DFT results

tungsten disilicide [I4/mmm, no. 139], vacancy-mediated migration of Nb, occupying the W lattice site, associated with a missing W atom by optB86b-vdW on r²SCAN geometries (remark: not checked against measurements; a structure wasn't relaxed in its final electronic state; an upper bound; activation energies built on it missed their lab check) → in-plane migration barrier, (001) plane 6.56 eV, upper-bound activation energy for migration in three dimensions 9.40 eV, maximum saddle-point energy of the dopant-moving jumps, with the lowest dopant–vacancy pair as zero 6.02 eV
dimolybdenum carbide [Pbcn, no. 60], vacancy-mediated migration of Ag, Mo-site substitution plus Mo vacancy, a < c < b cell convention by RPBE on r²SCAN geometries (remark: not checked against measurements; activation energies built on it missed their lab check) → 3D migration barrier 2.97 eV, maximum saddle-point energy of the dopant-moving jumps, with the lowest dopant–vacancy pair as zero 1.24 eV
Nb [Im-3m], Mn migration by the interstitial mechanism by optB86b-vdW on r²SCAN geometries (remark: not checked against measurements; a lower path may be missing; activation energies built on it missed their lab check) → 3D migration barrier 0.12 eV
zirconium nitride [Fm-3m, no. 225], vacancy-mediated migration of Sb, occupying the Zr lattice site, associated with a missing Zr atom by optB86b-vdW on r²SCAN geometries (remark: not checked against measurements; activation energies built on it missed their lab check) → 3D migration barrier 4.11 eV, maximum saddle-point energy of the dopant-moving jumps, with the lowest dopant–vacancy pair as zero 1.62 eV
IrO2 [P42/mnm], Mo migration by the interstitial mechanism by PBEsol on r²SCAN geometries (remark: not checked against measurements) → activation energy for migration in the [001] direction 0.53 eV, 3D migration barrier 1.16 eV, transition-state solution energy of Mo, highest saddle, vs. elemental bulk Mo 3.12 eV
niobium trialuminide [I4/mmm, no. 139], vacancy-mediated migration of Cu, occupying the Al lattice site, associated with a missing Al atom by optB86b-vdW on r²SCAN geometries (remark: not checked against measurements; activation energies built on it missed their lab check) → in-plane migration barrier, (001) plane 1.41 eV, upper-bound activation energy for migration in three dimensions 1.41 eV, maximum saddle-point energy of the dopant-moving jumps, with the lowest dopant–vacancy pair as zero 1.41 eV
niobium monocarbide [Fm-3m, no. 225], Os diffusing interstitially by optB86b-vdW on r²SCAN geometries (remark: not checked against measurements) → 3D migration barrier 1.17 eV, transition-state solution energy of Os, highest saddle, vs. elemental bulk Os 10.10 eV
TiAlN2 [I4_1/amd, no. 141], vacancy-mediated migration of Os, ordered-alloy cell, substitutional defect at N as a complex with a N monovacancy by optB86b-vdW on r²SCAN geometries (remark: not checked against measurements; activation energies built on it missed their lab check) → 3D migration barrier 3.48 eV, maximum saddle-point energy of the dopant-moving jumps, with the lowest dopant–vacancy pair as zero 0.96 eV
diffusion of the pair of substitutional Cl and a vacancy on Al sites in bulk Al3Sc by r2SCAN meta-GGA (remark: this method missed its lab check) → migration barrier Em 1.60 eV
tantalum [P4_2/mnm, no. 136], Pd diffusing interstitially by optB86b-vdW on r²SCAN geometries (remark: not checked against measurements; activation energies built on it missed their lab check) → 3D migration barrier 1.08 eV
titanium carbide [Fm-3m, no. 225], Ir diffusing interstitially by RPBE on r²SCAN geometries (remark: not checked against measurements) → 3D migration barrier 1.51 eV, transition-state solution energy of Ir, highest saddle, vs. elemental bulk Ir 8.82 eV
θ-aluminum oxide, diffusion of the C_O-V_O complex, path: the lowest for long-range travel along one line, charge 0 by r2SCAN meta-GGA (remark: depends on the cell's size; not checked against measurements) → diffusion barrier 3.27 eV, migration volume ΔVm = ∂Em/∂P -1.4 Å^3, biaxial strain sensitivity of the activation energy for migration, (001) plane, tension positive 677 meV/%, strain sensitivity of the diffusion (migration) barrier, ∂Em/∂ε, uniaxial stress along [100], tension positive 599 meV/%
gold [Fm-3m, no. 225], vacancy-mediated migration of Ag, occupying the Au lattice site, associated with a missing Au atom by PBEsol on r²SCAN geometries (remark: not checked against measurements) → 3D migration barrier 0.68 eV, maximum saddle-point energy of the dopant-moving jumps, with the lowest dopant–vacancy pair as zero 0.67 eV, vacancy–solute binding energy, positive for attraction -0.01 eV
diffusion of the pair of substitutional Cu and a vacancy on Ni sites along the Σ5 (310)[001] symmetric tilt grain boundary in CsCl-type NiAl by GGA-PBEsol (remark: not checked against measurements; a lower path may exist) → migration barrier Em, [001] direction 1.36 eV, migration barrier Em, [1-30] direction 3.05 eV, minimum migration barrier over directions, relative to the bulk value -1.31 eV, migration barrier in the easiest direction minus the bulk's, plus the segregation energy -1.79 eV
diffusion of the pair of substitutional Cl and a vacancy on Ir sites along the Σ5 (310)[001] symmetric tilt grain boundary in CsCl-type IrAl by GGA-PBEsol (remark: not checked against measurements; a lower path may exist) → migration barrier Em, [001] direction 2.60 eV
IrSi [Pnma], La migration by the vacancy mechanism, on Si's site, paired with a vacancy of Si, axes b < a < c by PBEsol on r²SCAN geometries (remark: not checked against measurements; an upper bound; activation energies built on it missed their lab check) → activation energy for migration in the [010] direction 2.31 eV, upper bound on the migration barrier within the (001) plane 3.20 eV, upper-bound activation energy for migration in three dimensions 3.44 eV
TaB2 [P6/mmm], Na migration by the interstitial mechanism by optB86b-vdW on r²SCAN geometries (remark: not checked against measurements) → in-plane migration barrier, (001) plane 1.31 eV, 3D migration barrier 1.95 eV, transition-state solution energy of Na, highest saddle, vs. elemental bulk Na 12.69 eV, energy of the true interstitial relative to the lowest-energy configuration, in which it occupies a host site 1.12 eV, interstitial migration energy Em along a path that never takes a substitutional site 0.19 eV
Zr [P63/mmc], Li migration by the interstitial mechanism by PBEsol on r²SCAN geometries (remark: not checked against measurements; activation energies built on it missed their lab check) → activation energy for migration in the [001] direction 0.06 eV, 3D migration barrier 0.26 eV
diffusion of the N vacancy along the Σ7 (321)[-111] symmetric tilt grain boundary in rock-salt TiN by RPBE (remark: not checked against measurements) → migration barrier Em, [-111] direction 2.22 eV, migration barrier Em, [1-45] direction 2.22 eV, minimum migration barrier over directions, relative to the bulk value -1.11 eV, migration barrier in the easiest direction minus the bulk's, plus the segregation energy -1.40 eV
dititanium nitride [P4_2/mnm, no. 136], vacancy-mediated migration of Ca, occupying the Ti lattice site, associated with a missing Ti atom by RPBE on r²SCAN geometries (remark: not checked against measurements; activation energies built on it missed their lab check) → activation energy for migration in the [001] direction 2.28 eV, upper-bound activation energy for migration in three dimensions 2.43 eV, maximum saddle-point energy of the dopant-moving jumps, with the lowest dopant–vacancy pair as zero 0.64 eV
diffusion of the pair of substitutional S and a vacancy on Si sites along the Σ5 (310)[001] symmetric tilt grain boundary in fluorite NiSi2 by r2SCAN meta-GGA (remark: not checked against measurements; a lower path may exist) → migration barrier Em, [001] direction 1.71 eV, migration barrier Em, [1-30] direction 2.25 eV, minimum migration barrier over directions, relative to the bulk value 0.15 eV, migration barrier in the easiest direction minus the bulk's, plus the segregation energy -0.88 eV
RuTi [Pm-3m, no. 221], vacancy-mediated migration of Na, occupying the Ru lattice site, associated with a missing Ru atom by optB86b-vdW on r²SCAN geometries (remark: not checked against measurements; an upper bound; activation energies built on it missed their lab check) → 3D migration barrier 3.91 eV, maximum saddle-point energy of the dopant-moving jumps, with the lowest dopant–vacancy pair as zero 1.69 eV
NbB2 [P6/mmm], Ge migration by the vacancy mechanism, on Nb's site, paired with a vacancy of Nb by r2SCAN meta-GGA (remark: not checked against measurements; the ideal crystal is unstable in this method; an upper bound; activation energies built on it missed their lab check) → in-plane migration barrier, (001) plane 4.26 eV, upper-bound activation energy for migration in three dimensions 7.10 eV, maximum saddle-point energy of the dopant-moving jumps, with the lowest dopant–vacancy pair as zero 0.41 eV
ruthenium aluminide [Pm-3m, no. 221], vacancy-mediated migration of vanadium, occupying the Al lattice site, associated with a missing Al atom by RPBE on r²SCAN geometries (remark: not checked against measurements; a lower, disordered structure isn't counted; a lower path may be missing; activation energies built on it missed their lab check) → 3D migration barrier 3.28 eV, maximum saddle-point energy of the dopant-moving jumps, with the lowest dopant–vacancy pair as zero 3.28 eV
wurtzite BeO [P63mc], W migration by the interstitial mechanism, path: the lowest for long-range travel within one plane, charge +2 by r2SCAN meta-GGA (remark: not checked against measurements) → diffusion barrier 1.57 eV
zinc-blende AlAs [F-43m], Hf migration by the vacancy mechanism, path: the lowest for long-range travel, on Al's site, paired with a vacancy of Al, charge -2 by r2SCAN meta-GGA (remark: not checked against measurements) → diffusion barrier 1.84 eV, migration volume ΔVm = ∂Em/∂P 4.6 Å^3, dE_m/dε for in-plane biaxial strain, (001) plane (ε > 0 in tension, min. over orientations) -60 meV/%, dE_m/dε for in-plane biaxial strain, (001) plane (ε > 0 in tension, max. over orientations) 52 meV/%, smallest signed change in migration barrier per unit tensile strain over all orientations, uniaxial stress along [110] -40 meV/%, maximum strain derivative of the migration barrier over orientations, uniaxial stress along [110] (tensile strain positive) 56 meV/%
titanium diboride [P6/mmm, no. 191], vacancy-mediated migration of Ir, occupying the Ti lattice site, associated with a missing Ti atom by PBEsol on r²SCAN geometries (remark: not checked against measurements; activation energies built on it missed their lab check) → in-plane migration barrier, (001) plane 5.75 eV, upper-bound activation energy for migration in three dimensions 9.11 eV, maximum saddle-point energy of the dopant-moving jumps, with the lowest dopant–vacancy pair as zero 4.58 eV
Ni2Al3 [P-3m1, no. 164], vacancy-mediated migration of Bi, Bi substituting for Ni together with an Ni vacancy as the initial state, whose lowest-energy solute-vacancy complex places Bi on an Al site by RPBE on r²SCAN geometries (remark: not checked against measurements; an upper bound; activation energies built on it missed their lab check) → in-plane migration barrier, (001) plane 2.92 eV, upper-bound activation energy for migration in three dimensions 3.38 eV, maximum saddle-point energy of the dopant-moving jumps, with the lowest dopant–vacancy pair as zero 2.71 eV
nickel, diffusion of the Mo_Ni-V_Ni complex, path: the lowest for long-range travel by GGA-PBEsol → diffusion barrier 1.11 eV
diffusion of the interstitial N along the coincidence interface of tetragonal WSi2(110) with Ta-terminated WC-type TaN(0001), coincidence-site match of 4:9 surface cells, θ = 0.2°, TaN strain 3.1%, 2.3% by GGA-PBEsol (remark: the same calculation in r2SCAN missed its lab check; an idealized interface) → migration barrier Em, [-111] direction 2.27 eV, in-plane hopping barrier perpendicular to [-111] 2.44 eV, minimum migration barrier over directions, relative to the bulk value 1.41 eV, migration barrier in the easiest direction minus the bulk's, plus the segregation energy -2.73 eV
Ru [P63/mmc], Ir migration by the vacancy mechanism, on Ru's site, paired with a vacancy of Ru by optB86b-vdW on r²SCAN geometries (remark: not checked against measurements) → in-plane migration barrier, (001) plane 2.50 eV, upper-bound activation energy for migration in three dimensions 2.59 eV, maximum saddle-point energy of the dopant-moving jumps, with the lowest dopant–vacancy pair as zero 2.50 eV, vacancy–solute binding energy, positive for attraction 0.10 eV
diniobium nitride [P-31m, no. 162], Sn diffusing interstitially by RPBE on r²SCAN geometries (remark: not checked against measurements; a lower, disordered structure isn't counted) → in-plane migration barrier, (001) plane 0.78 eV, 3D migration barrier 1.83 eV, transition-state solution energy of Sn, highest saddle, vs. elemental bulk Sn 9.00 eV, energy of the true interstitial relative to the lowest-energy configuration, in which it occupies a host site 0.32 eV, interstitial migration energy Em along a path that never takes a substitutional site 0.47 eV